compound & theory & remark & refractive index at a wavelength of 1550 nm \\
\hline
melt-quenched amorphous Ge$_{26}$Te$_{50}$Se$_{24}$ & r2SCAN with HSE06's shift & a learned potential made the glass & 3.628 \\
melt-quenched amorphous Sb$_{56}$As$_{13}$Te$_{31}$ & r2SCAN with HSE06's shift & a learned potential made the glass & 5.959 \\
melt-quenched amorphous Ge$_{9}$Te$_{82}$Se$_{9}$ & r2SCAN with HSE06's shift & a learned potential made the glass & 4.396 \\
melt-quenched amorphous Ge$_{26}$Se$_{52}$Te$_{22}$ & r2SCAN with HSE06's shift & a learned potential made the glass & 2.714 \\
melt-quenched amorphous Sb$_{36}$Ge$_{22}$S$_{31}$Se$_{11}$ & r2SCAN with HSE06's shift & a learned potential made the glass & 3.878 \\
melt-quenched amorphous Sb$_{18}$Si$_{18}$Te$_{64}$ & r2SCAN with HSE06's shift & a learned potential made the glass & 3.701 \\
melt-quenched amorphous P$_{10}$As$_{5}$Te$_{50}$S$_{35}$ & r2SCAN with HSE06's shift & a learned potential made the glass & 3.830 \\
amorphous Si25Ag20Ga5S50 & r2SCAN with HSE06's shift & a learned potential made the glass & 2.543 \\